First-principles data

amorphous SiO2 with 4.1 OH per nm², band of the symmetric C-H stretch of CH2 bonded to C and N (one mode per cell) at the reacting site after the step O-H* + O-Hf(NEtMe)3* → (O)2Hf(NEtMe)2* + HNEtMe (earlier: Hf(NEtMe)4 binds at O-H and loses NEtMe as HNEtMe), 1.5 nm² cell | rev-vdW-DF2 (remark: not checked against measurements; one small patch, and a learned potential made the glass; the product may have lower forms) | I<sub>IR</sub> per cell (E ⊥ surface) 15 km/mol
adsorbate-free Si(001)-(2x1), band of the Si-H stretch of SiH bonded to three Si (one mode per cell) at the reacting site after the step SiH3Cl(g) → SiH2Cl* + H* (at the two atoms of one dimer (bare Si and bare Si)), 2.4 nm² per periodic cell | PBEsol (remark: not checked against measurements; the product may have lower forms) | I<sub>IR</sub> per cell (E ⊥ surface) 7.3 km/mol
pristine β-Si<sub>3</sub>N<sub>4</sub>(0001), band of the wag of CH2 bonded to C and N (2 modes per cell) at the reacting site after the step Hf(NEtMe)4 → Hf(NEtMe)3* + NEtMe*, 1.5 nm² per periodic cell | r2SCAN+rVV10 (remark: not checked against measurements; the product may have lower forms) | I<sub>IR</sub> per cell (E ⊥ surface) 4.7 km/mol